Computed values

When positive charge carriers (holes) in MgS2 (Pa-3, No. 205) is calculated with r2SCAN + spin-orbit coupling, the thermoelectric power (TEP) at 600 K with doping of 1e+18 per cubic centimetre is 727 μV K⁻¹, the thermoelectric power (TEP) at 600 K with doping of 1e+19 per cubic centimetre is 529 μV K⁻¹, the thermoelectric power (TEP) at 600 K with doping of 1e+20 per cubic centimetre is 331 μV K⁻¹ and the thermoelectric power (TEP) at 600 K with doping of 1e+21 per cubic centimetre is 142 μV K⁻¹.

When positive charge carriers (holes) in TaB (Cmcm, No. 63) is calculated with HSE06 + spin-orbit coupling, the thermoelectric power (TEP) at 600 K with doping of 1e+18 per cubic centimetre is -24 μV K⁻¹, the thermoelectric power (TEP) at 600 K with doping of 1e+19 per cubic centimetre is -24 μV K⁻¹, the thermoelectric power (TEP) at 600 K with doping of 1e+20 per cubic centimetre is -24 μV K⁻¹ and the thermoelectric power (TEP) at 600 K with doping of 1e+21 per cubic centimetre is -23 μV K⁻¹.

When conduction electrons in LiUO2(AsO4)·4H2O (P4/n, No. 85) is calculated with r2SCAN + spin-orbit coupling (remark: The electrons are so heavy that they may hop rather than move in bands, which the calculation assumes), the thermoelectric power (TEP) at 600 K with doping of 1e+18 per cubic centimetre is -890 μV K⁻¹, the thermoelectric power (TEP) at 600 K with doping of 1e+19 per cubic centimetre is -692 μV K⁻¹, the thermoelectric power (TEP) at 600 K with doping of 1e+20 per cubic centimetre is -494 μV K⁻¹ and the thermoelectric power (TEP) at 600 K with doping of 1e+21 per cubic centimetre is -299 μV K⁻¹.

We ran r2SCAN + spin-orbit coupling on electrons in Ca4Ni3C5 (C2/m) (remark: The undoped crystal's own electrons and holes change the coefficient by 10 μV/K or more up to 10²¹ per cm³ at 300 K, up to 10²¹ at 600 K and up to 10²¹ at 900 K, and the second set's often at heavier doping and lower temperature too. Those values hang on the overlap, and on giving electrons and holes the same relaxation time. r2SCAN can close a real gap. HSE06 gives these bands no gap) and found that its thermoelectric power (TEP) at 600 K with doping of 1e+18 per cubic centimetre is -12 μV K⁻¹, its thermoelectric power (TEP) at 600 K with doping of 1e+19 per cubic centimetre is -12 μV K⁻¹, its thermoelectric power (TEP) at 600 K with doping of 1e+20 per cubic centimetre is -13 μV K⁻¹ and its thermoelectric power (TEP) at 600 K with doping of 1e+21 per cubic centimetre is -16 μV K⁻¹.

When holes in LaAg3Se3 (R-3) is calculated with r2SCAN + spin-orbit coupling, the thermoelectric power (TEP) at 600 K with doping of 1e+18 per cubic centimetre is 603 μV K⁻¹, the thermoelectric power (TEP) at 600 K with doping of 1e+19 per cubic centimetre is 409 μV K⁻¹, the thermoelectric power (TEP) at 600 K with doping of 1e+20 per cubic centimetre is 240 μV K⁻¹ and the thermoelectric power (TEP) at 600 K with doping of 1e+21 per cubic centimetre is 115 μV K⁻¹.

When conduction electrons in KLiBeF4 (P6_3, No. 173) is calculated with HSE06 + spin-orbit coupling, the thermoelectric power (TEP) at 600 K with doping of 1e+18 per cubic centimetre is -529 μV K⁻¹, the thermoelectric power (TEP) at 600 K with doping of 1e+19 per cubic centimetre is -332 μV K⁻¹ and the thermoelectric power (TEP) at 600 K with doping of 1e+20 per cubic centimetre is -151 μV K⁻¹.

We ran HSE06 + spin-orbit coupling on positive charge carriers (holes) in SrPtSi (P2_13, No. 198) and found that its thermoelectric power (TEP) at 600 K with doping of 1e+18 per cubic centimetre is 13 μV K⁻¹, its thermoelectric power (TEP) at 600 K with doping of 1e+19 per cubic centimetre is 13 μV K⁻¹, its thermoelectric power (TEP) at 600 K with doping of 1e+20 per cubic centimetre is 13 μV K⁻¹ and its thermoelectric power (TEP) at 600 K with doping of 1e+21 per cubic centimetre is 14 μV K⁻¹.

When positive charge carriers (holes) in MgZnO2 (I-42d, No. 122) is calculated with HSE06 + spin-orbit coupling, the thermoelectric power (TEP) at 600 K with doping of 1e+18 per cubic centimetre is 825 μV K⁻¹, the thermoelectric power (TEP) at 600 K with doping of 1e+19 per cubic centimetre is 627 μV K⁻¹, the thermoelectric power (TEP) at 600 K with doping of 1e+20 per cubic centimetre is 429 μV K⁻¹ and the thermoelectric power (TEP) at 600 K with doping of 1e+21 per cubic centimetre is 238 μV K⁻¹.

When positive charge carriers (holes) in pyrochlore Ca2Ta2O7 is calculated with r2SCAN + spin-orbit coupling, the thermoelectric power (TEP) at 600 K with doping of 1e+18 per cubic centimetre is 783 μV K⁻¹, the thermoelectric power (TEP) at 600 K with doping of 1e+19 per cubic centimetre is 585 μV K⁻¹, the thermoelectric power (TEP) at 600 K with doping of 1e+20 per cubic centimetre is 387 μV K⁻¹ and the thermoelectric power (TEP) at 600 K with doping of 1e+21 per cubic centimetre is 195 μV K⁻¹.

We ran HSE06 + spin-orbit coupling on positive charge carriers (holes) in ScSb3Te6 (R-3m, No. 166) and found that its thermoelectric power (TEP) at 600 K with doping of 1e+18 per cubic centimetre is 648 μV K⁻¹, its thermoelectric power (TEP) at 600 K with doping of 1e+19 per cubic centimetre is 452 μV K⁻¹, its thermoelectric power (TEP) at 600 K with doping of 1e+20 per cubic centimetre is 263 μV K⁻¹ and its thermoelectric power (TEP) at 600 K with doping of 1e+21 per cubic centimetre is 92 μV K⁻¹.

When conduction electrons in double perovskite Ca2ScSbO6 is calculated with HSE06 + spin-orbit coupling, the thermoelectric power (TEP) at 600 K with doping of 1e+18 per cubic centimetre is -605 μV K⁻¹, the thermoelectric power (TEP) at 600 K with doping of 1e+19 per cubic centimetre is -409 μV K⁻¹, the thermoelectric power (TEP) at 600 K with doping of 1e+20 per cubic centimetre is -230 μV K⁻¹ and the thermoelectric power (TEP) at 600 K with doping of 1e+21 per cubic centimetre is -96 μV K⁻¹.

We ran HSE06 + spin-orbit coupling on conduction electrons in Cr2ZrO8 (P-3m1, No. 164) and found that its thermoelectric power (TEP) at 600 K with doping of 1e+18 per cubic centimetre is -706 μV K⁻¹, its thermoelectric power (TEP) at 600 K with doping of 1e+19 per cubic centimetre is -508 μV K⁻¹, its thermoelectric power (TEP) at 600 K with doping of 1e+20 per cubic centimetre is -313 μV K⁻¹ and its thermoelectric power (TEP) at 600 K with doping of 1e+21 per cubic centimetre is -135 μV K⁻¹.